First-principles data

1. a-SiO2 with F coverage of 4.1 nm⁻², surface Si atom (bonded to F and 3 O, and to N of the adsorbate; 1.4 Å below the adsorbate-free surface's top heavy atom) beside intact adsorbed NH3, coverage 0.69 × 10¹⁴ cm⁻²: r2SCAN+rVV10 (remark: one small patch, and a learned potential made the glass; the surface is metastable, as it has a lower form) bonded Si–F distance 1.60 Å, minimum bond distance r_min(Si–O) 1.66 Å, max. Si-O bond distance 1.68 Å, Si–N(ads) bond length 2.03 Å